Simulation summary

[r²SCAN+rVV10] ZrCl4 on free-standing monolayer MoS2 with 1/16 of the top-layer S atoms removed, associative (non-dissociative) adsorption at 0.72 nm⁻²: closest-contact distance between adsorbate Zr and surface S atoms not bonded to each other = 3.61 Å, largest Zr-Cl bond length change, adsorbed minus free molecule = 0.012 Å